DFT results

r2SCAN with spin–orbit coupling run on monoclinic Cr1 Li2 Se4 Ti1 [#10] finished: orbital magnetic moment of chromium with spins along [203] = 0.003 μB, orbital magnetic moment of titanium with spins along [203] = -0.024 μB, Cr orbital moment for magnetization along the b axis = 0.002 μB, Ti orbital moment for magnetization along the b axis = -0.012 μB
r2SCAN with spin–orbit coupling run on monoclinic Co1 Ir2 Ni8 [#12] finished: Co orbital moment for magnetization along [0.64 0 1] = 0.071 μB, Ir orbital moment for magnetization along [0.64 0 1] = 0.086 μB, Ir orbital moment for magnetization along the b axis = 0.090 μB
r2SCAN with spin–orbit coupling run on Ir2CrAl [I4/mmm] finished: Cr orbital moment for magnetization along [0 1 0.15] = 0.066 μB
r2SCAN with spin–orbit coupling run on monoclinic Mn1 Ni1 Se4 [#10] finished: Ni orbital moment for magnetization along [1 0 0.07] = 0.015 μB, Mn orbital moment for magnetization along [1 0 0.07] = 0.028 μB, Ni orbital moment for magnetization along the b axis = 0.008 μB, Mn orbital moment for magnetization along the b axis = 0.022 μB